Calculations on selenium (space group No. 55) with LDA yield a N(E) within ~0.2 eV of E_F of 0.499 states/eV per atom.
With MACE-MPA-0 (machine-learned potential), we obtain for the (010) surface of Cu2Al5 (space group P-1) (17.0 Å film) (remark: doubtful) a γ_surf of 0.82 J m-2.
In experiments on bulk BaF2 (fluorite, Fm-3m), the smallest direct gap is 11.0 eV (single crystal, Γ15-Γ1 interband transition, above exciton peak, reflection spectra). With PBEsol, we obtain for orthorhombic barium fluoride (010) (6.2 Å film) (remark: doubtful) a computed direct band gap of 6.326 eV.
With LDA, we obtain for substitutional N on the C site (NC) (site 4 of 8) in Mo₃Si₅C₈ (space group No. 156) (4.17% N) a N(E) within ~0.4 eV of E_F of 0.398 states/eV per atom.
Calculations on Sc₂GaN₃ (space group No. 164) with PW91 yield a computed electronic band gap of 0.83 eV.
With PBE, we obtain for ordered Zr₀.₅Ti₀.₅O₂ (010) (space group No. 18) (7.7 Å film) a γ_surf of 1.12 J m-2.
Calculations on SeS5 (space group C2) with LDA (remark: doubtful: it relaxed to a cell whose proportions differ from the given one's by over 8%) yield a V/N of 21.0 Å^3/atom.
In the lab, ZnSe (F-43m) shows an ionisation energy of 6.76 eV. With PBE+D3(BJ), we obtain for wurtzite zinc selenide (101̄0) (6.9 Å film) a VBM depth below vacuum of 5.71 eV.
Calculations on the (10-10) surface of SiGe (space group P63mc) (6.8 Å film, hydrogen-capped) with HSE06@PBE yield an EA of 3.22 eV.
With LDA, we obtain for a 2D sheet of H₂MnO₂ a largest local spin magnetic moment μ_spin of 4.825 μB.
With HSE06, we obtain for a neutral Mg-site vacancy (VMg) (site 2 of 2) in ordered Mg₀.₅Cd₀.₂₅Zn₀.₂₅O (space group No. 156) (32-atom cell) a computed largest E_g near the Fermi energy of 1.777 eV, a computed E_LUMO − E_HOMO of 0.305 eV, a total spin magnetic moment of the cell of 2 μB and a largest local spin magnetic moment μ_spin of 0.424 μB.
Calculations on hafnium silicate (space group No. 109) with MACE-MPA-0 (machine-learned potential) (remark: doubtful: the cell and its end members may not have kept one structure) yield an energy relative to the composition-weighted average of HfO₂ and SiO₂ in their P42/mnm forms of 150.4 meV/atom.
With PBE, we obtain for F substituting for O (next to 1 Si and 2 Ti) in TiSiO4 (space group Cmmm) (6.25% F) (remark: doubtful) a total spin magnetic moment of the cell of 1 μB and a largest local spin magnetic moment μ_spin of 0.410 μB.
Calculations on a 2D sheet of MoTaSe₄ (space group No. 59) (1 layer) with PBE+D3(BJ) yield a WF of 5.37 eV.
Calculations on a neutral Zr-site vacancy (VZr) in ordered MnZr₀.₅Ti₀.₅O₃ (space group No. 146) (40-atom cell) with PBEsol yield a total spin magnetic moment of the cell of 2 μB.
With PBE, we obtain for Y4ScInN6 (space group Cm) an effective mass of electrons of 0.30 m_e.